Calculated properties

Formula, Space group, Theory, Result
tetragonal NdRh4B4, P4_2/nmc, r2SCAN, interband ε_2 at 3 eV 14; interband ε_2 at 5 eV 9.5
ScPd6Au, P4/mmm, r2SCAN, interband ε_2 at 3 eV 15; interband ε_2 at 5 eV 5.8
orthorhombic CoPt, Cmcm, r2SCAN, interband ε_2 at 3 eV 15; interband ε_2 at 5 eV 5.6
monoclinic ScNiPd, C2/m, r2SCAN, interband ε_2 at 3 eV 14; interband ε_2 at 5 eV 8.0
orthorhombic BaRhAl4, Pmma, r2SCAN, interband ε_2 at 3 eV 14; interband ε_2 at 5 eV 7.3
tetragonal MgAu6Sn, P4/mmm, r2SCAN, interband ε_2 at 3 eV 7.5; interband ε_2 at 5 eV 5.1
monoclinic La2B3C2, P2/m, r2SCAN, interband ε_2 at 3 eV 7.2; interband ε_2 at 5 eV 5.1
Hf2Cu2Zn, P4/mbm, r2SCAN, interband ε_2 at 0.5 eV 39; interband ε_2 at 0.75 eV 40; interband ε_2 at 1 eV 31; interband ε_2 at 1.25 eV 26; interband ε_2 at 1.5 eV 24; interband ε_2 at 2 eV 19
Ti2IrS6, C2/m, r²SCAN+rVV10, interband ε_2 at 0.5 eV 11; interband ε_2 at 0.75 eV 21; interband ε_2 at 1 eV 9.5; interband ε_2 at 1.25 eV 9.5; interband ε_2 at 1.5 eV 5.4; interband ε_2 at 2 eV 8.2
TiNiPt2, I4/mmm, r2SCAN, interband ε_2 at 3 eV 27; interband ε_2 at 5 eV 7.8
tetragonal Sr2Pt3AuIn4, P-4m2, r2SCAN, interband ε_2 at 0.5 eV 69; interband ε_2 at 0.75 eV 58; interband ε_2 at 1 eV 34; interband ε_2 at 1.25 eV 29; interband ε_2 at 1.5 eV 22; interband ε_2 at 2 eV 14
SrCu3S3, R-3, r2SCAN, interband ε_2 at 0.5 eV 19; interband ε_2 at 0.75 eV 6.7; interband ε_2 at 1 eV 2.3; interband ε_2 at 1.25 eV 0.26; interband ε_2 at 1.5 eV 0.13; interband ε_2 at 2 eV 1.0